DFT results

With r2SCAN+rVV10, we obtain for Rh6W2MoMg3 (No. 65) (remark: doubtful: it includes the strain energy of another functional's geometry) a mixing enthalpy with respect to P4/mmm MgWRh2 and P4/mmm MgMoRh2 of -1.738 meV atom⁻¹.